Ba2BiTaO6 (P4/mmm, tetragonal) by CHGNet 0.3.0 (machine-learned potential) -> volume 16 Å³ per atom
Mg3Pt3As4 (P-43m, cubic) by PBEsol -> volume 21 Å³ per atom
CuGaW2O8 (P2), -1.5% biaxial strain in the (001) plane by MACE-MPA-0 (machine-learned potential) -> volume 11 Å³ per atom
In5P2As2Sb (Imm2, orthorhombic) by PBE -> volume 30 Å³ per atom